With GGA-PBEsol, we obtain for brittle cleavage along a (0001) sheet of Si solutes occupying Co lattice sites in Co (P6_3/mmc, no. 194) (Si areal density 4.78 nm⁻², i.e. 1 per 4 in-plane primitive cells, uncharged cell, interlayer spacing 1.98 Å at the cut) (remark: not checked against measurements) a change in the work of rigid separation from the pure host value, per silicon atom of -0.54 eV, a theoretical cohesive strength for rigid-block separation of 34.5 GPa and a relative change in peak traction with respect to the pure crystal of -4.9 %.
With RPBE on rescaled r2SCAN geometries, we obtain for cleavage through a sheet of Si on Al sites in the (111) plane of Al (Fm-3m) (3.63 Si per nm² or 1 per 4 primitive cells of the plane, neutral cell, cut between atomic planes 2.30 Å apart) (remark: not checked against measurements) a change in the work of rigid separation from the pure host value, per silicon atom of -0.08 eV, a critical stress σc for rigid cleavage, estimated at the r²SCAN peak-stress opening of 10.7 GPa and an estimated change in peak cohesive stress (σ_max − σ_max,pure)/σ_max,pure at the r2SCAN peak-traction opening of -0.8 %.